Calculated properties

Zn-doped SiGe (F-43m, 6.25% of Ge sites substituted, 1.5×10²¹ cm⁻³), ordered alloy, periodically repeated neutral dopants, lattice constants fixed at the undoped r2SCAN values, no SOC | LAK on r2SCAN geometries (remark: not checked against measurements) | shift on doping of the lowest level into which the valence band edge splits: -0.806 eV | spectral weight of the lowest level into which the valence band edge splits: 14 % | shift on doping of the second-lowest level into which the valence band edge splits: 0.403 eV | spectral weight of the second-lowest level into which the valence band edge splits: 84 %
hexagonal ZnO (P63mc) with Ta substituting for 6.25% of the Zn atoms (2.6×10²¹ cm⁻³), periodic charge-neutral dopants, lattice of the undoped crystal from r2SCAN, site point group 1, no spin-orbit coupling | HSE06 on r2SCAN geometries (remark: not checked against measurements; the host is distorted throughout the cell; another form is close in energy, and other methods may prefer it; its carriers are neither clearly free nor bound) | shift on doping of the lowest level into which the valence band edge splits: -0.613 eV | spectral weight of the lowest level into which the valence band edge splits: 7 % | shift on doping of the second-lowest level into which the valence band edge splits: -0.053 eV | spectral weight of the second-lowest level into which the valence band edge splits: 52 %
orthorhombic Pmc2₁ MgZnO2 with Ge at 1.3×10²¹ cm⁻³ on 6.25% of Zn sites, ordered alloy, periodic neutral dopants, undoped r2SCAN lattice, site symmetry m, no SOC | TASK on r2SCAN geometries (remark: not checked against measurements; another form is close in energy, and other methods may prefer it) | shift on doping of the lowest level into which the valence band edge splits: -0.235 eV | spectral weight of the lowest level into which the valence band edge splits: 16 % | shift on doping of the second-lowest level into which the valence band edge splits: 0.071 eV | spectral weight of the second-lowest level into which the valence band edge splits: 63 %
3C-SiC (F-43m) containing 1.5×10²¹ cm⁻³ of substitutional Zn_Si (3.12% of the Si sublattice), neutral dopants in a periodic supercell, undoped r2SCAN lattice parameters, without SOC | TASK on r2SCAN geometries (remark: not checked against measurements; its carriers are neither clearly free nor bound; the valence band edge is ill-defined) | shift on doping of the lowest level into which the valence band edge splits (minority spin): -0.277 eV | spectral weight of the lowest level into which the valence band edge splits (minority spin): 54 % | shift on doping of the second-lowest level into which the valence band edge splits (minority spin): 0.607 eV | spectral weight of the second-lowest level into which the valence band edge splits (minority spin): 42 %
GaAlAs2 (P-4m2) containing 1.4×10²¹ Si atoms/cm³ in place of 6.25% of the As atoms, ordered alloy, periodically repeated neutral dopants, lattice constants fixed at the undoped r2SCAN values, no SOC | HSE06 on r2SCAN geometries (remark: not checked against measurements) | shift on doping of the lowest level into which the valence band edge splits: 0.183 eV | spectral weight of the lowest level into which the valence band edge splits: 47 % | shift on doping of the second-lowest level into which the valence band edge splits: 0.243 eV | spectral weight of the second-lowest level into which the valence band edge splits: 46 %
Zr-doped GaN (P63mc, 1.39% of Ga sites substituted, 6.1×10²⁰ cm⁻³), neutral dopants in a periodic supercell, undoped r2SCAN lattice parameters, without SOC | LAK on r2SCAN geometries (remark: not checked against measurements) | shift on doping of the lowest level into which the valence band edge splits: -0.372 eV | spectral weight of the lowest level into which the valence band edge splits: 8 % | shift on doping of the second-lowest level into which the valence band edge splits: -0.015 eV | spectral weight of the second-lowest level into which the valence band edge splits: 89 %
Sb-substituted diamond (Fd-3m, Sb/(Sb+C) = 3.12%, Sb content 5.5×10²¹ cm⁻³), neutral dopants in a periodic supercell, undoped r2SCAN lattice parameters, without SOC | LAK on r2SCAN geometries (remark: not checked against measurements) | shift on doping of the lowest level into which the valence band edge splits: -1.997 eV | spectral weight of the lowest level into which the valence band edge splits: 12 % | shift on doping of the second-lowest level into which the valence band edge splits: 0.307 eV | spectral weight of the second-lowest level into which the valence band edge splits: 80 %
Fd-3m Ge with [O_Ge] = 1.4×10²¹ cm⁻³ (3.12% of lattice sites), periodic array of neutral dopants, at the undoped r2SCAN lattice, site symmetry mm2, no spin-orbit coupling, conduction band edge taken at L | HSE06 on r2SCAN geometries (remark: not checked against measurements; the host is distorted throughout the cell; another form is close in energy, and other methods may prefer it; its carriers are neither clearly free nor bound; the valence band edge is ill-defined) | shift on doping of the lowest level into which the valence band edge splits: -0.463 eV | spectral weight of the lowest level into which the valence band edge splits: 13 % | shift on doping of the second-lowest level into which the valence band edge splits: -0.381 eV | spectral weight of the second-lowest level into which the valence band edge splits: 25 % | shift on doping of the third-lowest level into which the valence band edge splits: 0.044 eV | spectral weight of the third-lowest level into which the valence band edge splits: 25 %
orthorhombic Pmc2₁ MgZnO2 with Sn at 1.3×10²¹ cm⁻³ on 6.25% of Mg sites, ordered alloy, periodically repeated neutral dopants, lattice constants fixed at the undoped r2SCAN values, no SOC | HSE06 on r2SCAN geometries (remark: not checked against measurements) | shift on doping of the lowest level into which the valence band edge splits: -0.113 eV | spectral weight of the lowest level into which the valence band edge splits: 50 % | shift on doping of the second-lowest level into which the valence band edge splits: 0.109 eV | spectral weight of the second-lowest level into which the valence band edge splits: 39 %
2H-MoSe2 (P63/mmc) with Fe on 4.17% of the Mo sites (6.7×10²⁰ cm⁻³), bulk layered crystal, periodic array of neutral dopants, at the undoped r2SCAN+rVV10 lattice, site symmetry mm2, no spin-orbit coupling | LAK on r2SCAN+rVV10 geometries (remark: not checked against measurements; another form is close in energy, and other methods may prefer it) | shift on doping of the lowest level into which the valence band edge splits (majority spin): -0.332 eV | spectral weight of the lowest level into which the valence band edge splits (majority spin): 25 % | shift on doping of the second-lowest level into which the valence band edge splits (majority spin): 0.044 eV | spectral weight of the second-lowest level into which the valence band edge splits (majority spin): 67 %
anatase TiO2 (I41/amd) with Ge on 3.12% of the Ti sites (9.1×10²⁰ cm⁻³), periodic array of neutral dopants, at the undoped r2SCAN lattice, no spin-orbit coupling | DFT-r2SCAN (remark: not checked against measurements) | shift on doping of the lowest level into which the valence band edge splits: -0.071 eV | spectral weight of the lowest level into which the valence band edge splits: 14 % | shift on doping of the second-lowest level into which the valence band edge splits: 0.018 eV | spectral weight of the second-lowest level into which the valence band edge splits: 85 %
hexagonal AlN (P63mc) with Bi substituting for 2.78% of the N atoms (1.3×10²¹ cm⁻³), neutral dopants in a periodic supercell, undoped r2SCAN lattice parameters, without SOC | HSE06 on r2SCAN geometries (remark: not checked against measurements) | shift on doping of the lowest level into which the valence band edge splits: -0.167 eV | spectral weight of the lowest level into which the valence band edge splits: 86 % | shift on doping of the second-lowest level into which the valence band edge splits: 1.735 eV | spectral weight of the second-lowest level into which the valence band edge splits: 7 %
3C-SiC (F-43m) containing 1.5×10²¹ cm⁻³ of substitutional Zn_C (3.12% of the C sublattice), neutral dopants in a periodic supercell, undoped r2SCAN lattice parameters, without SOC | DFT-r2SCAN (remark: not checked against measurements; the valence band edge is ill-defined) | shift on doping of the lowest level into which the valence band edge splits (majority spin): -0.275 eV | spectral weight of the lowest level into which the valence band edge splits (majority spin): 77 % | shift on doping of the second-lowest level into which the valence band edge splits (majority spin): 1.434 eV | spectral weight of the second-lowest level into which the valence band edge splits (majority spin): 19 %
3C-SiC (F-43m) with Ti on 6.25% of the C sites (3.0×10²¹ cm⁻³), periodic array of neutral dopants, at the undoped r2SCAN lattice, site symmetry 3m, no spin-orbit coupling | DFT-r2SCAN (remark: not checked against measurements; the valence band edge is ill-defined) | shift on doping of the lowest level into which the valence band edge splits: -0.509 eV | spectral weight of the lowest level into which the valence band edge splits: 38 % | shift on doping of the second-lowest level into which the valence band edge splits: -0.468 eV | spectral weight of the second-lowest level into which the valence band edge splits: 22 % | shift on doping of the third-lowest level into which the valence band edge splits: 1.081 eV | spectral weight of the third-lowest level into which the valence band edge splits: 22 %
γ-InSe (R3m) with 3.12 at.% of the Se sublattice occupied by P (5.3×10^20 cm^-3), bulk layered material, dopants in the neutral charge state, periodically repeated, on the site beside 3 In below the midplane of its layer (along z), pristine-host r2SCAN+rVV10 cell, 3m point symmetry, without SOC | r2SCAN on r2SCAN+rVV10 geometries (remark: not checked against measurements; another form is close in energy, and other methods may prefer it) | shift on doping of the lowest level into which the valence band edge splits: -0.532 eV | spectral weight of the lowest level into which the valence band edge splits: 8 % | shift on doping of the second-lowest level into which the valence band edge splits: 0.125 eV | spectral weight of the second-lowest level into which the valence band edge splits: 91 %